DFT results

At the RPBE level, RePbS$_2$Se$_2$ in P3m1 shows a density of states within about 0.2 eV of the Fermi level of 0.781 states/eV per atom.

At the r2SCAN level, Ni$_2$YLaO$_6$ in P4/mmm shows a density of states within about 0.2 eV of the Fermi level of 0.231 states/eV per atom.